First-principles data

amorphous InGaZnO4, O atom (bonded to 2 Ga and 1 Zn; 2.87 Å from the defect) at an O vacancy holding one H (charge -1; as H on metal; the missing O was bonded to 1 In, 1 Ga and 2 Zn; nearest metals Ga at 2.0 Å, In at 2.1 Å, Zn at 2.3 Å, Zn at 2.4 Å and In at 3.6 Å) | r²SCAN (remark: such values missed their lab check; a learned potential made the glass; it may ionize in a larger cell; metals trap two of the electrons, and in HSE06 such forms are almost never as stable as charge +1; the sign means little, as η is near 1) | ¹⁷O quadrupolar coupling constant C_Q: -3.86 MHz | EFG asymmetry parameter η: 0.97
reaction Co(Cp)* + O* → Co(cyclo[CCHCHCHCH])* + OH* on Co(0001) | harmonic transition-state theory on RPBE//rev-vdW-DF2 | log10 of the forward rate constant in s⁻¹ at 200 °C, per site at unit coverages: -3.3 | log10 of the forward rate constant in s⁻¹ at 300 °C, per site at unit coverages: -0.5 | log10 of the forward rate constant in s⁻¹ at 400 °C, per site at unit coverages: 1.4 | log10 of the reverse reaction rate per site in s⁻¹ at unit coverages and 300 °C: 8.9
hydroxylated MgO (111) facet (initially 13.1 bridging OH/nm²) at a surface uptake of 8.7 HF/nm², surface area of 0.92 nm² per cell | RPBE//r²SCAN+rVV10 (remark: a rebuilt layer, which a real surface needn't reach) | shift of the vacuum level from the unmodified surface, relative to the potential deep in the slab: 3.19 eV
ZnO (P63mc) with In on 2.08% of the Zn sites (8.8×10²⁰ cm⁻³), periodic array of neutral dopants, at the undoped r2SCAN lattice, no spin-orbit coupling | TASK on r²SCAN geometries (remark: not checked against measurements) | electron–dopant coupling strength (RMS matrix element × cell volume, Δk = 0.60 Å⁻¹, 1.05 eV from the CB edge): 140 eV Å³
diamond cubic Si (space group Fd-3m), Se on Si's site, in its lowest form at each charge | HSE06 | V_rel (q = 0): 4.0 Å^3 | formation energy sensitivity to equibiaxial tensile strain in the (001) plane for the defect with charge 0, ∂E_form/∂ε: -31 meV/% | slope of defect formation energy vs. axial tensile strain, uniaxial stress in the [110] direction, q = 0: -14 meV/%
hcp Pb (space group P63/mmc), r2SCAN structure | r²SCAN+SOC + Boltzmann transport with a constant relaxation time (remark: the same calculation in r2SCAN missed its lab check on Hall coefficients for a constant mean free path; a component's sign depends on the scattering that is assumed) | ordinary RH (B ∥ a, B → 0, 295 K): 0.143 ×10⁻¹⁰ m³/C | RH (ordinary, B → 0, B ∥ c, T = 295 K, negative if electron-like): -0.288 ×10⁻¹⁰ m³/C | ordinary RH at 295 K (low-field limit, directional average, negative if electron-like): -0.001 ×10⁻¹⁰ m³/C
fcc Cu bicrystal with an asymmetric 52.2° Σ75 boundary (3 -4 0)∥(2 -11 10) and interstitial F at the boundary, site no. 9 of 62 in order of increasing energy from a machine-learning potential, 1.04 solutes per nm² | PBEsol + Landauer transport (remark: the same calculation in r2SCAN missed its lab check on pure metals' clean boundaries) | solute contribution to the specific grain boundary resistance: 0.087 fΩ m² | RA: 0.283 fΩ m² | R̄: 24.8 % | Landauer G/A: 0.8787 ×10¹⁵ S/m²
near-interface V_S, amorphous HfO2 on 1L MoS2, depth 1.5 Å in the MoS2 monolayer from interface 2, 3 Mo neighbours | HISS (remark: one site in one model; the same calculation in HSE06 missed its lab check) | E(+1/0) − Ev, 1L-MoS2: 0.20 eV